Calculated properties

When MnFe6Al3 (space group P21/m) is calculated with DFT-r2SCAN (remark: metallic, and in good metals electrons carry most of the heat), the ratio of bulk modulus to shear modulus is 1.97, the longitudinal wave speed cL is 5.94 km s⁻¹, the transverse acoustic velocity is 3.27 km s⁻¹, the Debye-averaged speed of sound is 3.65 km s⁻¹, the θD is 467 K and the κL,min is 1.3 W/(m·K).
When Ti3Ni2Si4 (space group C2/m) is calculated with DFT-r2SCAN, the nickel electric field gradient (Vzz) is 1.77 ×10²¹ V/m², the quadrupole asymmetry parameter for nickel is 0.97, the absolute value of eQV_zz/h at the nickel nucleus is 6.95 MHz and the max. NQR freq. (Ni) is 3.99 MHz.